DFT results

Compound, Space group, Functional, Result
orthorhombic SrBiAs, Cmcm, r2SCAN+rVV10, mean Bader charge on strontium atoms 1.40 e; mean Bader charge on bismuth atoms -0.51 e; mean Bader charge on arsenic atoms -0.90 e
orthorhombic LaY₂Sn₇, Cmmm, r2SCAN, mean Bader charge on lanthanum atoms 1.23 e; mean Bader charge on yttrium atoms 1.55 e; mean Bader charge on tin atoms -0.62 e
monoclinic CrP₄O₁₂, P2₁, r2SCAN+U, mean Bader charge on chromium atoms 2.18 e; mean Bader charge on phosphorus atoms 3.88 e; mean Bader charge on oxygen atoms -1.47 e
vaesite (nickel disulfide), -, r2SCAN, mean Bader charge on nickel atoms 0.81 e; mean Bader charge on sulfur atoms -0.41 e
monoclinic Fe₃PdP₄, Pm, r2SCAN, mean Bader charge on iron atoms 0.40 e; mean Bader charge on palladium atoms -0.05 e; mean Bader charge on phosphorus atoms -0.29 e
tetragonal CaMg₆MnO₈, P4/mmm, r2SCAN+U, mean Bader charge on calcium atoms 1.48 e; mean Bader charge on magnesium atoms 1.75 e; mean Bader charge on manganese atoms 1.46 e; mean Bader charge on oxygen atoms -1.68 e
cubic VMnCo₂, Fm3̄m, r2SCAN, mean Bader charge on vanadium atoms 1.03 e; mean Bader charge on manganese atoms 0.37 e; mean Bader charge on cobalt atoms -0.70 e
tetragonal Ti₂TaCo₃, P4/mmm, r2SCAN, mean Bader charge on titanium atoms 1.33 e; mean Bader charge on tantalum atoms 0.81 e; mean Bader charge on cobalt atoms -1.16 e